We ran a mean-field microkinetic model on RPBE//rev-vdW-DF2 (worse than guessing on published processes) on thermal ALD of Mo on Mo(110) from Mo((CH3)3CN)2Cl2, then O3, then H2 (doses: 10 Pa for 2 s then 100 Pa for 10 s then 100 Pa for 10 s, with 5 s purges) (remark: this model missed its lab check; the model has no sink for the precursor's carbon, so any that stays limits growth; saturation is unsure, as dense layers rebuild the surface; no growth of Mo, with solid Mo4O11 favoured; that may be false, as this functional puts deposition too far uphill) and found that its net areal density of Mo atoms added per cycle at 100 °C is 0.00 atoms/nm², its net areal density of Mo atoms added per cycle at 200 °C is 0.00 atoms/nm² and its net areal density of Mo atoms added per cycle at 300 °C is 0.00 atoms/nm².